Calculated properties

formula  symmetry  functional  result
Ta4Ag7Al29  P4/mmm  DFT-r2SCAN  spectral bandwidth of optical hyperbolicity 0.00 eV; chroma C* 4; L* 88; a* (redness/greenness) 0.00; CIELAB b* 4; minimum ħω_p over polarizations 3.19 eV
TiW4  #166  DFT-r2SCAN  spectral bandwidth of optical hyperbolicity 0.00 eV; chroma C* 2; L* 80; a* (redness/greenness) 1; CIELAB b* 2; minimum ħω_p over polarizations 4.59 eV
PdCu3Zn4  #139  DFT-r2SCAN  spectral bandwidth of optical hyperbolicity 0.00 eV; chroma C* 36; L* 91; a* (redness/greenness) -1; CIELAB b* 36; minimum ħω_p over polarizations 6.56 eV
Cu2HgGeTe3S  #8  r²SCAN+rVV10  spectral bandwidth of optical hyperbolicity 0.00 eV; chroma C* 2; L* 64; a* (redness/greenness) 1; CIELAB b* -2; total solar absorptance of a smooth, flat surface 64 %
Pa2Fe3Co  #194  DFT-r2SCAN  spectral bandwidth of optical hyperbolicity 0.00 eV; chroma C* 2; L* 82; a* (redness/greenness) 0.00; CIELAB b* 2; minimum ħω_p over polarizations 2.87 eV
Mg3Zr9C2N10  #164  DFT-r2SCAN  spectral bandwidth of optical hyperbolicity 0.00 eV; chroma C* 33; L* 41; a* (redness/greenness) 30; CIELAB b* -12; minimum ħω_p over polarizations 4.47 eV
In3TaS2  #160  r²SCAN+rVV10  spectral bandwidth of optical hyperbolicity 0.00 eV; chroma C* 8; L* 84; a* (redness/greenness) 4; CIELAB b* 6; minimum ħω_p over polarizations 1.51 eV
LuSnSe  #129  DFT-r2SCAN  spectral bandwidth of optical hyperbolicity 0.77 eV; chroma C* 16; L* 71; a* (redness/greenness) 5; CIELAB b* 15; minimum ħω_p over polarizations 1.78 eV
In4SbTe3  #221  r²SCAN+rVV10  spectral bandwidth of optical hyperbolicity 0.00 eV; chroma C* 9; L* 76; a* (redness/greenness) 3; CIELAB b* -9; minimum ħω_p over polarizations 6.16 eV
Li3SrNiBi5  P21/m  DFT-r2SCAN  spectral bandwidth of optical hyperbolicity 0.76 eV; chroma C* 10; L* 84; a* (redness/greenness) -2; CIELAB b* 10; minimum ħω_p over polarizations 1.33 eV
LiLaSnBi  #129  r²SCAN+rVV10  spectral bandwidth of optical hyperbolicity 0.00 eV; chroma C* 5; L* 68; a* (redness/greenness) -4; CIELAB b* -3; minimum ħω_p over polarizations 1.54 eV
Tm3As2S3  #139  r²SCAN+rVV10  spectral bandwidth of optical hyperbolicity 1.65 eV; chroma C* 20; L* 63; a* (redness/greenness) 11; CIELAB b* 17; minimum ħω_p over polarizations 0.59 eV
Mg3Cu8Sn  #160  DFT-r2SCAN  spectral bandwidth of optical hyperbolicity 0.00 eV; chroma C* 3; L* 86; a* (redness/greenness) 0.00; CIELAB b* 3; minimum ħω_p over polarizations 5.06 eV
Sc4CO3  #166  DFT-r2SCAN  spectral bandwidth of optical hyperbolicity 0.10 eV; chroma C* 32; L* 66; a* (redness/greenness) 13; CIELAB b* 30; minimum ħω_p over polarizations 3.60 eV
InSn4Sb7  P3m1  r²SCAN+rVV10  spectral bandwidth of optical hyperbolicity 0.00 eV; chroma C* 4; L* 76; a* (redness/greenness) -2; CIELAB b* -3; minimum ħω_p over polarizations 0.51 eV
Ta2Zn3Al14Si  R-3m  DFT-r2SCAN  spectral bandwidth of optical hyperbolicity 0.00 eV; chroma C* 1; L* 90; a* (redness/greenness) 0.00; CIELAB b* 1; minimum ħω_p over polarizations 4.14 eV
delta-WC  -  DFT-r2SCAN  spectral bandwidth of optical hyperbolicity 0.00 eV; chroma C* 4; L* 72; a* (redness/greenness) 0.00; CIELAB b* -4; minimum ħω_p over polarizations 3.09 eV
In5Pb2Te2  #129  DFT-r2SCAN  spectral bandwidth of optical hyperbolicity 0.16 eV; chroma C* 5; L* 89; a* (redness/greenness) -3; CIELAB b* -5; minimum ħω_p over polarizations 2.22 eV
Sn3Sb2Te2  #166  DFT-r2SCAN  spectral bandwidth of optical hyperbolicity 0.00 eV; chroma C* 2; L* 88; a* (redness/greenness) 0.00; CIELAB b* -2; minimum ħω_p over polarizations 5.40 eV
Pb3SbTe2  #71  r²SCAN+rVV10  spectral bandwidth of optical hyperbolicity 0.21 eV; chroma C* 5; L* 86; a* (redness/greenness) -3; CIELAB b* -4; minimum ħω_p over polarizations 2.95 eV
Tl2InTaS2  #160  r²SCAN+rVV10  spectral bandwidth of optical hyperbolicity 0.00 eV; chroma C* 11; L* 82; a* (redness/greenness) 1; CIELAB b* 11; minimum ħω_p over polarizations 1.59 eV
Li3GaGe2  #63  DFT-r2SCAN  spectral bandwidth of optical hyperbolicity 1.22 eV; chroma C* 2; L* 82; a* (redness/greenness) 0.00; CIELAB b* -1; minimum ħω_p over polarizations 3.24 eV
Li2MgB3  P63/mmc  DFT-r2SCAN  spectral bandwidth of optical hyperbolicity 3.06 eV; chroma C* 4; L* 68; a* (redness/greenness) 1; CIELAB b* -4; minimum ħω_p over polarizations 3.04 eV
Ta3As2  #139  r²SCAN+rVV10  spectral bandwidth of optical hyperbolicity 0.00 eV; chroma C* 2; L* 78; a* (redness/greenness) -1; CIELAB b* 2; minimum ħω_p over polarizations 3.37 eV
ZrBeAl  #187  r²SCAN+rVV10  spectral bandwidth of optical hyperbolicity 0.00 eV; chroma C* 4; L* 74; a* (redness/greenness) 1; CIELAB b* 4; minimum ħω_p over polarizations 3.28 eV
Zr3C2Cl2  #156  DFT-r2SCAN  spectral bandwidth of optical hyperbolicity 0.00 eV; chroma C* 7; L* 58; a* (redness/greenness) 7; CIELAB b* -3; minimum ħω_p over polarizations 0.45 eV
Ti2Nb2W3Si4N13  #156  DFT-r2SCAN  spectral bandwidth of optical hyperbolicity 0.24 eV; chroma C* 20; L* 49; a* (redness/greenness) 17; CIELAB b* -9; minimum ħω_p over polarizations 0.00 eV
Pd8SiS  P-4  DFT-r2SCAN  spectral bandwidth of optical hyperbolicity 0.00 eV; chroma C* 8; L* 79; a* (redness/greenness) 2; CIELAB b* 7; minimum ħω_p over polarizations 2.07 eV
MnCo2Ga3  #123  DFT-r2SCAN  spectral bandwidth of optical hyperbolicity 0.00 eV; chroma C* 3; L* 74; a* (redness/greenness) 0.00; CIELAB b* 3; minimum ħω_p over polarizations 3.27 eV
In9O8  Fm-3m  DFT-r2SCAN  spectral bandwidth of optical hyperbolicity 0.00 eV; chroma C* 16; L* 56; a* (redness/greenness) 1; CIELAB b* -16; minimum ħω_p over polarizations 2.47 eV
SrZn5  #191  DFT-r2SCAN  spectral bandwidth of optical hyperbolicity 0.00 eV; chroma C* 4; L* 84; a* (redness/greenness) -3; CIELAB b* -3; minimum ħω_p over polarizations 5.66 eV
Ni2Ir2Cu  #12  r²SCAN+rVV10  spectral bandwidth of optical hyperbolicity 0.00 eV; chroma C* 2; L* 88; a* (redness/greenness) -1; CIELAB b* 2; minimum ħω_p over polarizations 3.64 eV